Simulation summary

Task: estimate the BEEF-vdW result for the YbAu₃ (100) surface [#59] (4.9 Å film) (remark: 4f levels left out).
Answer: theoretical band gap 0.00 eV

Q: What does HSE give for Hf₂NiZnN [#129]?
A: The theoretical band gap is 0.00 eV.

Task: estimate the HSE result for the MgTiIrPt (100) surface [#119] (4.1 Å film).
Answer: theoretical band gap 0.00 eV

Q: What does HSE give for the Ti₂Co₃Si (101̄0) surface [#194] (4.1 Å film)?
A: The theoretical band gap is 0.00 eV.

Q: What does HSE give for AgAlSiTe₄ [#82]?
A: The theoretical band gap is 1.97 eV.

Q: What does HISS give for the (010) surface of MgCdZn2Se4 [Cm] (4.1 Å film)?
A: The theoretical band gap is 3.72 eV.

Experiment gives As2O3 (phase not stated) a band gap of 4.0 eV.
Task: estimate the DD-RSH-CAM result for As2O3 [C2].
Answer: theoretical band gap 5.66 eV

Task: estimate the HSEsol result for the TiCoSi₄ (112̄0) surface [#166] (5.4 Å film).
Answer: theoretical band gap 0.00 eV

Task: estimate the GGA-PBEsol result for the (10-10) surface of WCo [R-3m] (5.4 Å film).
Answer: theoretical band gap 0.00 eV

Task: estimate the HSE result for the Hf₂Rh₂Au (101) surface [#127] (10.3 Å film).
Answer: theoretical band gap 0.00 eV

Task: estimate the HSE result for the HfTa₄Ir₅ (110) surface [#123] (6.1 Å film).
Answer: theoretical band gap 0.00 eV

Task: estimate the r²SCAN result for BaSrSi₃ [#38].
Answer: theoretical band gap 0.00 eV